Simulation summary

r2SCAN meta-GGA gives ordered NiGa₀.₈Al₀.₂ [P4/mmm, tetragonal] a mean interband ε″ (800–2500 nm) of 2.8. r2SCAN meta-GGA gives Ba2Zn4Ga3Al [P-4m2] a mean interband ε″ (800–2500 nm) of 22. r2SCAN meta-GGA gives BaMgSn₃ [I-4m2, tetragonal] a mean interband ε″ (800–2500 nm) of 30. r2SCAN meta-GGA gives RhIr4Al5 [P4/mmm] a mean interband ε″ (800–2500 nm) of 24. r²SCAN+rVV10 predicts that Ag₄Ba₂Sb₃Sn [P-4m2, tetragonal] has a mean interband ε″ (800–2500 nm) of 24. r2SCAN meta-GGA predicts that AgRh₂Zr₂ [P4/mbm, tetragonal] has a mean interband ε″ (800–2500 nm) of 40. r2SCAN meta-GGA gives Zr4In5Ga2 [P2/m] a mean interband ε″ (800–2500 nm) of 34. r2SCAN meta-GGA predicts that Ga₃Pa₃RhRu₂ [P-62m, hexagonal] has a mean interband ε″ (800–2500 nm) of 41.